DFT results

[HSE06 hybrid DFT] NbIrCuAl [P42/mmc] (remark: doubtful: it includes the strain energy of another functional's geometry): formation energy per atom = -0.46 eV/atom
[MACE-MPA-0 (machine-learned potential)] YTaN2 (yttrium tantalum nitride) [P3m1], P3m1 configuration, 25% heteroatomic pairs: energy relative to the ordered P63/mmc structure = 162.4 meV/atom